compound & symmetry & system & theory & energy relative to the unstrained cell [meV/atom] & uniaxial stress, positive in tension [GPa] \\
\hline
intermetallic W2AuPd3 & Pmm2 & under uniaxial strain of +1.6% in the [001] direction & CHGNet 0.3.0 (machine-learned potential) & 0.775 & 0.911 \\
Ti4ZnInN2 & P-6m2 & -3% uniaxial strain along [1-100] & PET-MAD-S 1.6 (machine-learned potential) & 9.008 & -7.095 \\